DFT (PBE) predicts that zinc metasilicate (space group C2/m, no. 12) ([010] axis strained uniaxially by +3%) (remark: doubtful) has a hole mass (harmonic mean over directions) of 1.855 m_e.
rSCAN predicts that TiTa (space group Cmmm) (-1.2% uniaxial strain along [100]) has a density of states within about 0.2 eV of the Fermi level of 1.661 states/eV per atom and a mean Fermi velocity of 3.616 10⁵ m/s.